Computed values

- rhombohedral Ga₄Al₂N₃AsP₂ (space group #146): r2SCAN D(E) averaged from about 0.4 eV below to about 0.4 eV above EF 0.067 states/eV per atom
- orthorhombic Al₅P₂Sb₃ (space group #44), point defect V_Sb[0] (site 2 of 2), 30 atoms per supercell: HSE06 (remark: doubtful: the run may have ended in a false, metastable or unconverged electronic or spin state) calculated maximum gap around the Fermi energy 0.631 eV, calculated electronic gap between occupied and empty levels 0.000 eV, net spin magnetic moment per cell 0.500 μ_B, largest local magnetic moment (spin contribution) 0.088 μ_B
- Al3BNP3 (space group Cm), (010) surface, 8.7 Å film: r2SCAN+D4 calculated electronic band gap 1.04 eV
- tetragonal iron silicide Fe₇Si (space group #139), (100)-oriented surface, film 5.9 angstroms in thickness: HSE06 D(E) averaged from about 0.2 eV below to about 0.2 eV above EF 0.378 states/eV per atom, spin polarisation near the Fermi level -26.48 %, largest local magnetic moment (spin contribution) 3.104 μ_B
- tetragonal intermetallic ZrIrIn₅ (space group #123), point defect V_In[0] (12-fold site), 28 atoms per supercell: r2SCAN-L D(E) averaged from about 0.4 eV below to about 0.4 eV above EF 0.399 states/eV per atom
- IrRhZnGa (space group F-43m), (110) surface, 6.3 Å film: HSE12 (remark: doubtful: it includes the strain energy of another functional's geometry) surface energy σ 2.04 J m⁻²
- orthorhombic intermetallic Ba₂Pt₅Ga₄ (space group #69), point defect V_Pt[0] (site 2 of 3), 33-atom supercell, elemental reference states: r2SCAN+SOC (remark: doubtful: it includes the strain energy of another functional's geometry) energy of formation 1.54 eV
- MgSiO₃ ilmenite, point defect Cr_Mg, 1-in-8 replacement: HSE06 (remark: doubtful) calculated maximum gap around the Fermi energy 3.420 eV [expt.: undoped MgSiO3 (enstatite, Pbca): band gap = 8.8 eV (300 K, normal-incidence specular reflectance)]
- rhombohedral Ba₄SiGe (space group #166), (11-20)-oriented surface, film 8.3 angstroms in thickness: HSE06 calculated electronic band gap 0.00 eV
- tetragonal intermetallic YScRhPt (space group #99), (110)-oriented surface, film 7.0 angstroms in thickness: HSE12s calculated electronic band gap 0.00 eV
- tetragonal intermetallic Zr₂Pd₉Ga (space group #123), point defect Hf_Zr, 1-in-4 replacement: PET-OMAD-S (machine-learned potential) substitutional energy -0.15 eV
- CsZnBr3 (space group C2/m), (001) surface, 11.6 Å film: HSE06 average nearest-neighbour interatomic distance 2.661 Å, film thickness (nucleus to nucleus) 8.777 Å, shortest interatomic distance 2.362 Å
- chalcopyrite AgAlS₂, point defect Rh_Al, 1-in-8 replacement: HSE06 calculated electronic gap between occupied and empty levels 0.000 eV, net spin magnetic moment per cell 2 μ_B, largest local magnetic moment (spin contribution) 1.300 μ_B
- orthorhombic intermetallic WRh₅ (space group #38): HSE06 D(E) averaged from about 0.4 eV below to about 0.4 eV above EF 0.785 states/eV per atom
- tetragonal Sc₄GeSe₃ (space group #139): r2SCAN+D3(BJ) D(E) averaged from about 0.4 eV below to about 0.4 eV above EF 0.401 states/eV per atom
- SiSn (space group C2), (100) surface, 3.8 Å film, hydrogen-capped: optB88-vdW electron affinity 2.76 eV
- Zr8ZnN4 (space group P-1), neutral N vacancy, 26-atom cell, from the pure elements: r2SCAN energy of formation 4.21 eV
- orthorhombic titanium tin sulfide TiSnS₄ (space group #74): HSE06 calculated electronic band gap 0.73 eV
- orthorhombic cadmium zinc telluride Cd₃ZnTe₄ (space group #26), (110)-oriented surface, film 8.6 angstroms in thickness: PET-OMAD-S (machine-learned potential) surface energy σ 0.36 J m⁻²
- monoclinic iron cobalt nickel boride FeCoNiB₃ (space group #6): r2SCAN (remark: doubtful) D(E) averaged from about 0.4 eV below to about 0.4 eV above EF 0.422 states/eV per atom, spin polarisation near the Fermi level -6.71 %, largest local magnetic moment (spin contribution) 1.800 μ_B
- γ-TeO₂: LDA (remark: doubtful: it includes the strain energy of another functional's geometry) formation enthalpy -1.34 eV atom⁻¹ [expt.: TeO2 (P41212): formation enthalpy = -1.124 eV/atom (298 K)]
- tetragonal rubidium thallium iron oxide Rb₂TlFeO₄ (space group #82): PBEsol0 (remark: not the ground state) net magnetization 0.62 μB/atom
- trigonal PdSeS (space group #156), 2D slab, 2-layer stack: r2SCAN-L D(E) averaged from about 0.2 eV below to about 0.2 eV above EF 0.316 states/eV per atom
- monoclinic intermetallic TaW₄Mo (space group #11): optB88-vdW (remark: doubtful: it includes the strain energy of another functional's geometry) formation enthalpy -0.08 eV atom⁻¹
- cubic intermetallic Hf₆PtSn (space group #200), point defect Au_Pt, 1-in-4 replacement: optB88-vdW (remark: doubtful: it includes the strain energy of another functional's geometry) substitutional energy 0.88 eV
- HfW2O8 (space group P-3m1): r2SCAN unit cell dimension a 5.863 Å, cell parameter along the c axis 6.134 Å
- cubic cesium scandium silver fluoride Cs₂ScAgF₆ (space group #225), (110)-oriented surface, film 9.5 angstroms in thickness: r2SCAN ionisation energy 6.22 eV
- tetragonal Ti₃V₂CN₄ (space group #107): r2SCAN+D3(BJ)-ATM D(E) averaged from about 0.4 eV below to about 0.4 eV above EF 0.486 states/eV per atom
- orthorhombic barium uranium oxide BaUO₄ (space group #57), point defect V_O[0] (site 2 of 3), 24 atoms per supercell: PBEsol net spin magnetic moment per cell 2 μ_B
- KNa2VO4, (100) film, about 14 Å thick (on the ordered crystal's own axes): HSE06 calculated smallest direct gap 5.032 eV
- BiSb₃Te₆, (010)-oriented film, ≈8-Å-thick layer, indices in the ordered crystal's lattice basis: r2SCAN calculated electronic band gap 0.73 eV
- orthorhombic intermetallic La₂Pt₅Zn₅ (space group #47), point defect Co_Pt (next to 6 Zn), 1-in-10 replacement: r2SCAN D(E) averaged from about 0.4 eV below to about 0.4 eV above EF 0.493 states/eV per atom